HfO₂ (polar orthorhombic, No. 29) doped with Mg and Ta on 3.12% and 6.25% of the cation sites respectively, fully relaxed (zero stress), one Hf₂₉Ta₂MgO₆₄ SQS realization, single ferroelectric domain, Voigt axes 1 ∥ long lattice vector and 3 ∥ P counted from fluorite by DFT-HSE06 (remark: not checked against measurements) -> elastic modulus C11 361 GPa, elastic modulus C22 415 GPa, elastic modulus C33 408 GPa, elastic modulus C23 129 GPa, elastic modulus C13 98 GPa, elastic modulus C12 136 GPa
polar orthorhombic (Pca21) HfO2 with K on 6.25% of the cation sites and compensating vacancies on 4.69% of the O sites, stress-free, one quasi-random Hf30K2O61 cell, single domain, axis 1 the long one and 3 along the polarization as counted from fluorite by DFT (LDA) (remark: not checked against measurements; the polar phase is strongly distorted) -> elastic modulus C11 347 GPa, elastic modulus C22 363 GPa, elastic modulus C33 366 GPa, elastic modulus C23 130 GPa, elastic modulus C13 121 GPa, elastic modulus C12 139 GPa
Hf₀.₅Zr₀.₅O₂ (polar orthorhombic, No. 29) doped with Sc on 3.12% of cation sites and F on 1.56% of anion sites, fully relaxed (zero stress), one Zr₁₆Hf₁₅ScO₆₃F SQS realization, single ferroelectric domain, Voigt axes 1 ∥ long lattice vector and 3 ∥ P counted from fluorite by DFT-r2SCAN (remark: not checked against measurements) -> elastic modulus C11 369 GPa, elastic modulus C22 398 GPa, elastic modulus C33 392 GPa, elastic modulus C23 129 GPa, elastic modulus C13 106 GPa, elastic modulus C12 141 GPa
ZrO₂ (polar orthorhombic, No. 29) doped with Al on 6.25% of cation sites and Cl on 3.12% of anion sites, fully relaxed (zero stress), one Zr₃₀Al₂O₆₂Cl₂ SQS realization, single ferroelectric domain, Voigt axes 1 ∥ long lattice vector and 3 ∥ P counted from fluorite by DFT-HSE06 (remark: not checked against measurements) -> elastic modulus C11 232 GPa, elastic modulus C22 369 GPa, elastic modulus C33 368 GPa, elastic modulus C23 119 GPa, elastic modulus C13 52 GPa, elastic modulus C12 91 GPa
polar orthorhombic (Pca21) Hf0.5Zr0.5O2 with Al on 6.25% of the cation sites, Ti on 3.12% of the cation sites and compensating vacancies on 1.56% of the O sites, stress-free, one quasi-random Zr15Hf14Al2TiO63 cell, single domain, axis 1 the long one and 3 along the polarization as counted from fluorite by DFT-HSE06 (remark: not checked against measurements) -> elastic modulus C11 273 GPa, elastic modulus C22 394 GPa, elastic modulus C33 397 GPa, elastic modulus C23 132 GPa, elastic modulus C13 78 GPa, elastic modulus C12 113 GPa
HfO₂ (polar orthorhombic, No. 29) doped with Sr and W on 6.25% and 6.25% of the cation sites respectively, fully relaxed (zero stress), one Hf₂₈Sr₂W₂O₆₄ SQS realization, single ferroelectric domain, Voigt axes 1 ∥ long lattice vector and 3 ∥ P counted from fluorite by DFT-PBEsol (remark: not checked against measurements) -> elastic modulus C11 332 GPa, elastic modulus C22 365 GPa, elastic modulus C33 355 GPa, elastic modulus C23 125 GPa, elastic modulus C13 106 GPa, elastic modulus C12 132 GPa
ZrO₂ (polar orthorhombic, No. 29) doped with La and W on 12.5% and 6.25% of the cation sites respectively, fully relaxed (zero stress), one Zr₂₆La₄W₂O₆₄ SQS realization, single ferroelectric domain, Voigt axes 1 ∥ long lattice vector and 3 ∥ P counted from fluorite by DFT-HSE06 (remark: not checked against measurements) -> elastic modulus C11 204 GPa, elastic modulus C22 323 GPa, elastic modulus C33 322 GPa, elastic modulus C23 119 GPa, elastic modulus C13 55 GPa, elastic modulus C12 91 GPa
polar orthorhombic (Pca21) ZrO2 with Zn on 6.25% of the cation sites and Mo on 6.25% of the cation sites, stress-free, one quasi-random Zr28Zn2Mo2O64 cell, single domain, axis 1 the long one and 3 along the polarization as counted from fluorite by DFT-PBEsol (remark: not checked against measurements) -> elastic modulus C11 300 GPa, elastic modulus C22 341 GPa, elastic modulus C33 342 GPa, elastic modulus C23 117 GPa, elastic modulus C13 91 GPa, elastic modulus C12 116 GPa